First-principles data

- hydrogenated amorphous silicon carbide (SiC:H) with 42% H (modelled as Si40C44H60), reaction Si-CH3 + HCl → Si-Cl + CH4 of one molecule with one Si-CH3 bond, at one 1.87 Å bond picked for a low transition state, with the attacked Si bonded to 1 H and 3 C, and the leaving C to 3 H and 1 Si at angles of 107°, 112° and 114° to the bond, in the product: r2SCAN+rVV10 (remark: the glass is a bond-switching model) distance from the attacked Si to the molecule's Cl 2.09 Å